Computed values

The reaction NH3(g) → NH2* + H* (dissociative adsorption) at the two atoms of one dimer (bare Si and bare Si) on 2×1-reconstructed Si(001), otherwise H-terminated (2.36 nm² cell) was studied in transition-state theory on HSE06-D3(BJ)//r²SCAN+rVV10 with a CCSD(T) cluster correction (remark: r2SCAN+rVV10 missed its lab check on barriers), where its log10 of the rate coefficient in s⁻¹ for crossing the barrier out of the adsorbed state at 1000 °C equals 9.6.

Within transition-state theory on ωB97M-V//r²SCAN+rVV10, the reaction O-H* + SiMe3(NMe2) → O-SiMe2(NMe2)* + CH4 (first ligand exchange) on alpha-cristobalite SiO2 (101) surface, single silanol coverage 4.9 /nm² (1.63 nm² cell) (remark: r2SCAN+rVV10 missed its lab check on barriers; a higher saddle may lie on the way) is found to have a log10 of the rate coefficient in s⁻¹ for crossing the barrier out of the adsorbed state at 100 °C of -15.3, a log10 of the rate coefficient in s⁻¹ for crossing the barrier out of the adsorbed state at 200 °C of -9.5, a log10 of the rate coefficient in s⁻¹ for crossing the barrier out of the adsorbed state at 300 °C of -5.6 and a log10 of the rate coefficient in s⁻¹ for crossing the barrier out of the adsorbed state at 400 °C of -2.9.

The reaction BH* → B* + H* (decomposition of an adsorbed fragment; the group's H moves to a surface Si atom that is two bonds from its site) bridging the two atoms of one dimer (Si and Si) on otherwise clean Si0.5Ge0.5(001)-2×1, strained to the lattice of Si (−2.0%) (2.36 nm² cell) was studied in transition-state theory on rev-vdW-DF2//r²SCAN+rVV10 (remark: r2SCAN+rVV10 missed its lab check on barriers; one random arrangement of the alloy), where its common logarithm of the reaction rate constant over the barrier (s⁻¹) at T = 400 °C equals 1.8, its common logarithm of the reaction rate constant over the barrier (s⁻¹) at T = 600 °C equals 4.4, its common logarithm of the reaction rate constant over the barrier (s⁻¹) at T = 800 °C equals 6.0 and its common logarithm of the reaction rate constant over the barrier (s⁻¹) at T = 1000 °C equals 7.1.